Task: estimate the BLYP result for the (1 1 0) facet of Nb1 Pd1 (P4/mmm, No. 123) (film 9.8 angstroms in thickness).
Answer: workfunction 3.9 eV

Task: estimate the PET-OMat-S (machine-learned potential) result for Gd1 Se2 Tl1 (R-3m, No. 166).
Answer: ΔHf -1.4 eV atom⁻¹

Task: estimate the r²SCAN result for the (0 1 0) facet of Hf1 In2 O7 Si1 (Cm, No. 8) (film 4.4 angstroms in thickness).
Answer: electron affinity χ 3.9 eV

Q: What does r2SCAN+rVV10 give for the (010) surface of La3Ni2Si3 (Cmcm) (10.9 Å film)?
A: The surface formation energy is 1.1 J/m².

Task: estimate the GGA-PBEsol result for the (1 1 1) facet of Mg2 O1 Sc6 (Fm-3m, No. 225) (film 5.2 angstroms in thickness).
Answer: surface formation energy 1.3 J/m²

Q: What does HSE give for the (100) surface of Hf4VN4 (I4/m) (10.3 Å film)?
A: The density of states N(E) averaged over approximately EF ± 0.2 eV is 0.288 states/eV per atom.

Q: What does GGA-PBEsol give for the (100) surface of MgSeO3 (Pnma) (5.9 Å film)?
A: The surface formation energy is 0.6 J/m².

Q: What does rVV10 give for a sheet of GdTe3 (Cmcm) (1 layer)?
A: The ΔHf is -0.9 eV atom⁻¹.